First-principles data

Ba2PtNiO6 (R-3), same cell size and shape as Sr2PtNiO6 | mBEEF | density of states within about 0.2 eV of the Fermi level: 0.954 states/eV per atom | spin polarisation near the Fermi level: 11.28 % | largest spin moment on one atom: 1.336 μB
Sr2MnMoO6 (I4/m) | DFT-PBEsol (remark: doubtful) | net moment: 0.2 μB/atom